unmodified HfO₂(001) in the monoclinic phase, ordered monolayer of the thiol C12H23F3S (R-SH → RS* + H*, R = 12,12,12-trifluorododecyl, H* on a surface anion)
functional: optB88-vdW on rev-vdW-DF2 geometries
remark: this kind of calculation missed its lab check; at one density or more, includes a rearrangement of the surface
optimal packing density in terms of energy per molecule, comparing 2.53 and 3.79: 2.53 molecules/nm²

clean Co(0001), ordered monolayer of the amine C18H39N (R-NH2 → RNH2*, R = octadecyl)
functional: BEEF-vdW on rev-vdW-DF2 geometries
remark: this kind of calculation missed its lab check
packing density with the lowest energy per molecule among 3.81, 4.76 and 5.44: 4.76 molecules/nm²

clean Cu(100), ordered monolayer of the phosphonic acid C4H11O3P (R-PO(OH)2 → RPO3* + H2, R = butyl)
functional: r²SCAN+rVV10 on rev-vdW-DF2 geometries
remark: this kind of calculation missed its lab check
packing density with the lowest energy per molecule among 3.94, 4.51 and 5.26: 3.94 molecules/nm²

clean W(110), ordered monolayer of the sulfonic acid C12H26O3S (R-SO3H → RSO3* + ½ H2, R = dodecyl)
functional: BEEF-vdW on rev-vdW-DF2 geometries
remark: this kind of calculation missed its lab check
packing density with the lowest energy per molecule among 3.54, 4.04 and 4.72: 4.04 molecules/nm²